{"compound": "amorphous InGaZnO4 of low density (5.53 g/cm³)", "system": "O atom (bonded to 1 In, 1 Ga and 2 Zn; 2.86 Å from the defect) at interstitial H (charge +1; as a hydroxyl; nearest metals Zn at 2.4 Å, Ga at 2.5 Å, Ga at 2.5 Å, In at 2.6 Å and In at 3.0 Å)", "method": "LAK on r2SCAN geometries", "remark": "such values missed their lab check; a learned potential made the glass", "¹⁷O quadrupolar coupling constant C_Q [MHz]": -3.29}